ordered InBr0.75Cl0.25 (space group No. 8); GGA-PBE; formation enthalpy: -0.78 eV per atom
LaYScAlO6 (space group No. 146); GGA-PBE; formation enthalpy: -3.39 eV per atom